DFT results

Ca3Au4P2 in #12; r2SCAN meta-GGA; color coordinate L* 75; a* coordinate in CIELAB color space -2; b* 2; C* (CIELAB color) 3
Y2IrSi3 in #194; r2SCAN meta-GGA; color coordinate L* 74; a* coordinate in CIELAB color space 1; b* -2; C* (CIELAB color) 2